Computed values

compound  space group  system  method  remark  result
CH3I adsorbed on Ru(0001)  -  -  detailed balance with unit sticking on rev-vdW-DF2  this method missed its lab check on binding energies  log10 of the rate constant for desorption in s⁻¹ at 200 °C 1.9; log10 of the rate constant for desorption in s⁻¹ at 300 °C 4.1; log10 of the rate constant for desorption in s⁻¹ at 400 °C 5.7
the reaction Al(N(CH3)2)2Cl* → Al(N(CH3)2)2* + Cl* on Al-terminated γ-TiAl(110)  -  -  harmonic transition-state theory on optB88-vdW//rev-vdW-DF2  the same calculation in rev-vdW-DF2 missed its lab check on barriers  log10 k_f(200 °C) in s⁻¹ 8.6; log10 k_f(300 °C) in s⁻¹ 9.3; log10 k_f(400 °C) in s⁻¹ 9.9; log10 of the reverse reaction rate per site in s⁻¹ at unit coverages and 300 °C 11.5; log10 of the reactive sticking coefficient at 300 °C 0.0
gas-phase dissociative ionization e⁻ + Ru(CO)3(NCMe) → Ru(CO)3 + MeCN⁺ + 2 e⁻  -  NCMe: acetonitrile  r2SCAN-D4//ωB97X-D3(BJ)  not checked against measurements  thermochemical threshold at 0 K 13.21 eV
adsorbed Al(CH3)Cl on Cu(111)  -  -  rev-vdW-DF2  this method missed its lab check  formation energy taking Al(s), CH4(g), HCl(g) and H2(g) as the reference states -1.42 eV
decomposition of chemisorbed or physisorbed Ti(CH3)(NH2)Cl3 to surface-bound Ti(CH3)(NH)Cl3 and H on N/Ti-terminated TiN(100)  -  -  r2SCAN+rVV10//rev-vdW-DF2  the same calculation in rev-vdW-DF2 missed its lab check  intrinsic activation energy of the surface step, from the adsorbed reactant 1.38 eV
InGaZnO4 in the amorphous state  -  H atom (of a hydroxyl; nearest O at 0.971 and 2.13 Å; its O has Ga at 1.89 Å (which has 4 O), Zn at 2.01 Å (5 O)) at interstitial H (charge +1; as a hydroxyl; nearest metals Zn at 2.2 Å, Ga at 2.4 Å, In at 2.7 Å, Ga at 2.8 Å and In at 2.9 Å)  LAK on r2SCAN geometries  such values missed their lab check, which had only other elements; a learned potential made the glass  quadrupolar coupling C_Q(²H) 0.282 MHz; quadrupolar asymmetry 0.04
diamond cubic silicon  Fd-3m  Au_Si–H_i complex, charge state -1, C1 symmetry, close to Cs  HSE06 at r2SCAN's lattice  -  H-Au bond distance at the defect in the 64-site cell with one k-point 1.620 Å
zincblende Al0.75Sc0.25N containing substitutional Mg (4.17 at.%, cation basis) and O (4.17 at.%, anion basis)  -  no applied stress, one SQS realization with cell contents Al34Sc12Mg2N46O2  GGA-PBEsol  not checked against measurements  relative energy with respect to the wurtzite phase 97.6 meV per formula unit